HISS predicts that a missing Si atom close to the Si2N2O/Si(001) heterointerface (in Si, 3.5 Å from interface 2, site coordinated by 4 Si, EF at the Si VBM, chemical potential referenced to Si) (remark: one site in one model; includes a wider rearrangement of the stack; its rebonding leaves an atom further out short of a bond; not checked against measurements) has a formation energy (q = +2) of 2.33 eV and a formation energy (q = +1) of 2.12 eV.

r2SCAN+rVV10//rev-vdW-DF2 gives CH2CCH(CH2)O adsorbed on Ir(100) (remark: the same calculation in rev-vdW-DF2 missed its lab check) a ΔEf (vs. CH4(g), H2O(g), H2(g)) of 3.41 eV.

r2SCAN predicts that a single H substituting for one O in amorphous In–Sc oxide of composition In:Sc = 5:1 (averaged across sites, EF at the CBM, relative to half the O2 and half the H2 energies) (remark: a learned potential made the glass; not checked against measurements) has a defect formation energy, q = +1 of 3.25 eV.

HSE06 predicts that H interstitial in amorphous In-Hf-Zn-O (In:Hf:Zn = 3:1:2) (averaged over 5 sites with 2 In around the site, EF at the CBM, relative to ½H2) (remark: a learned potential made the glass; not checked against measurements) has a ΔEf for q = -1, considering only hydridic H for q = -1 of 0.56 eV.

optB88-vdW//rev-vdW-DF2 predicts that CH2CCH on Al-terminated NiAl(100) (remark: the same calculation in rev-vdW-DF2 missed its lab check) has a ΔE_form (ref. CH4(g) and H2(g)) of 2.12 eV.

optB88-vdW//rev-vdW-DF2 predicts that SiH3SiH2SiH2 adsorbed on Co/Si-terminated CoSi(100) precovered with 3.4 CH2CHCH2 per nm² (1.17 nm² cell) (remark: the same calculation in rev-vdW-DF2 missed its lab check on clean surfaces; the layer rearranges into a higher form than its reference, and a lower one may exist) has a ΔE_form (ref. SiH4(g) and H2(g)) of -0.89 eV.

optB88-vdW//rev-vdW-DF2 predicts that atomic H adsorbed on Si-terminated PtSi(011) (axes b < a < c) precovered with 6.3 Cl per nm² (1.58 nm² cell) (remark: the same calculation in rev-vdW-DF2 missed its lab check on clean surfaces; the surface itself rearranges) has a formation energy relative to H2(g) of -0.02 eV and a weakening of adsorption relative to the clean surface (positive if weaker) of 0.62 eV.

r2SCAN gives substitutional indium (In_Al) near the interface in an amorphous Al2O3-on-InGaZnO4 stack, both layers amorphous (0.4 Å into the amorphous Al2O3 from interface 2, at a site bonded to 4 O, Fermi level at the VBM of amorphous InGaZnO4, against tetragonal In and fcc Al) (remark: one site in one model; not checked against measurements) a formation energy (q = 0) of 4.87 eV.

HISS predicts that fluorine substituting for oxygen in amorphous indium zinc oxide with In:Zn = 1:3 (fourfold oxygen site, bonds before substitution 1.95, 2.00 and 2.03 Å to Zn and 2.05 Å to In, εF at the CBM, ½F2 and ½O2 as references) (remark: a learned potential made the glass; not checked against measurements; one site in one model; includes a lasting rearrangement of the glass) has a defect formation energy, q = +1 of -0.90 eV.

rev-vdW-DF2 predicts that Hf(CH3NCH2)(N(CH3)2)2Cp adsorbed on Si-terminated HfSi(210) (axes b < c < a) (remark: this method missed its lab check) has a reaction energy to form it from solid hafnium and gaseous CH4, NH3 and H2 of 7.28 eV.

HSE06 predicts that Sn on Si's site near the interface of SiO2 on Si0.75Ge0.25(001) strained to Si (1.1 Å into the amorphous SiO2 from interface 1, at a site bonded to 4 O, Fermi level at the VBM of Si0.75Ge0.25, against grey Sn and Si) (remark: one site in one model; a hybrid's energy for a metal is a doubtful reference; not checked against measurements) has a formation energy (q = 0) of 4.24 eV, a formation energy (q = -1) of 6.10 eV and a formation energy (q = -2) of 6.72 eV.

rev-vdW-DF2 gives Ti(CH3NCH2)(N(CH3)2)3 adsorbed on Si/Ti-terminated C54-TiSi2(131) (axes a < b < c) (remark: this method missed its lab check) a reaction energy to form it from solid titanium and gaseous CH4, NH3 and H2 of 2.87 eV.